Calculated properties

Within TASK, O_i near the a-ZrO2/a-Al2O3 interface (a-Al2O3 side, 4.9 Å from interface 1, nearest neighbors 2 Al and 1 O (q = +2), 4 Al (q = -2)) (remark: one site in one model; shallow levels aren't counted; includes a wider rearrangement of the stack) is found to have a stable charge with the Fermi level at the VBM of amorphous ZrO2 of 0.00 e and a stable charge with the Fermi level at the CBM of amorphous ZrO2 of -2 e.